DFT results

At the PBEsol level, Ti2WFe3 (P4/mmm) shows a v_t (polycrystal) of 2.966 km/s and a Debye temperature from elastic wave velocities of 425.0 K.
According to MS-B86bl, 87R-SiC (R3m) has a calculated E_g (direct) of 3.294 eV. When SiC (cubic, F-43m) is measured, the smallest direct gap is 6.0 eV (300 K).
At the LDA level, ZrMo2O8 (C2/m) shows a conduction-band effective mass of 0.97 mₑ.
According to PBEsol, MgLa2 (I4/mmm) has a volume of 31.3 Å³/atom.
At the MACE-MPA-0 (machine-learned potential) level, ordered Ge0.5Sn0.5Ta2C2 (I-4) (remark: doubtful: it relaxed to a cell whose proportions differ from the given one's by over 8%) shows a formation energy per atom of 0.36 eV per atom.
At the r²SCAN level, CrRhPd6 (P4/mmm) (remark: doubtful) shows a formation energy per atom of -0.04 eV per atom.
At the PBEsol level, CrTa2CN2 (I4/mmm) shows a bulk modulus of 280 GPa.
According to MS2, ordered W0.5Mo0.5O3 (R3m) (remark: doubtful: it includes the strain energy of another functional's geometry) has a formation energy per atom of -2.06 eV per atom.
According to HSE06, Fe2PtAlC (P4/mmm) has an average DOS within approximately ±0.2 eV of the Fermi level of 0.287 states/eV per atom, a spin polarization near the Fermi level of -55.63 % and a maximum spin magnetic moment on a single atom of 2.738 μB.
At the HSE06 level, InS (I4/mmm) (under 0.5 GPa pressure) shows a calculated VBM–CBM gap of 0.70 eV. Experiment gives InS (orthorhombic, Pnnm) at ambient pressure a band gap of 2.07 eV (4.2 K).
At the HSE06 level, Na2MnSiSe4 (P-4) (+1% biaxial strain parallel to (100), zero out-of-plane strain) shows a net spin moment of 0.00 μB per atom.
At the PBEsol level, Pb2MgReO6 (Fm-3m) shows a crystal density of 9.645 g cm⁻³, a nearest-neighbor distance averaged over all atoms of 2.098 Å, a cell parameter a of 7.918 Å and an average nearest-neighbor distance at the 6-coordinate Mg site of 2.055 Å.
At the HSE06 level, Co3B (I-42m) shows a calculated VBM–CBM gap of 0.00 eV. In experiments on Co3B (Pnma), the band gap is 0 eV (a metal, no gap).
At the PBEsol level, Hf4IrZn3 (Pmmm) shows a softest optical mode frequency at q = 0 (negative if unstable) of 44.60 1/cm.
According to PBEsol, Fe2Al3 (I4/mmm) has a softest optical mode frequency at q = 0 (negative if unstable) of 190.5 1/cm.
According to BEEF-vdW, GdCoPbSi2 (Aem2) (under 2.5 GPa pressure) has an average DOS within approximately ±0.2 eV of the Fermi level of 0.444 states/eV per atom, a spin polarization near the Fermi level of -9.72 % and a maximum spin magnetic moment on a single atom of 6.712 μB.
According to HSE06, Bi2SbS2 (C2/m) has a calculated VBM–CBM gap of 0.70 eV.
At the r²SCAN level, LaCoGe3 (I4mm) (+2% biaxial strain parallel to (001), zero out-of-plane strain) shows a nearest-neighbor distance averaged over all atoms of 2.516 Å, a shortest bond length from Co to its first coordination sphere of 2.307 Å and a longest Co bond length in the first coordination shell of 2.385 Å.
According to vdW-DF-cx, In6C3N2 (R-3m) has an average DOS within approximately ±0.4 eV of the Fermi level of 0.106 states/eV per atom.
At the r2SCAN-L level, PbNb2S6 (P-31m) (remark: doubtful: it includes the strain energy of another functional's geometry) shows a formation energy per atom of -0.91 eV per atom.
According to mBEEF, MnNi5Al4 (P4/mmm) (remark: doubtful: it includes the strain energy of another functional's geometry) has a formation energy per atom of -0.67 eV per atom.
According to r²SCAN, rock-salt TaC (Fm-3m) (+0.8% biaxial strain in the (001) plane) (remark: without LO-TO splitting) has an ω_max(Γ) of 540 1/cm.
At the HISS level, Pt7Co (Fm-3m) (remark: doubtful) shows a net spin moment of 0.67 μB per atom.
At the r²SCAN level, SrNbAsO2 (P4/mmm) shows a crystal density of 5.495 g cm⁻³, a nearest-neighbor distance averaged over all atoms of 2.326 Å, a cell parameter a of 4.097 Å, a unit-cell parameter c of 5.175 Å and an average nearest-neighbor distance at the 2-coordinate As site of 2.587 Å.